Formula & Space group & Functional & μ$_{orb}$ of the most magnetic atom (PBEsol) [μ_B] \\
\hline
FeGaIr & Pnma & PBEsol with spin-orbit coupling in second variation & 0.088 \\
Fe$_2$Pt & I4/mmm & PBEsol with spin-orbit coupling in second variation & 0.042 \\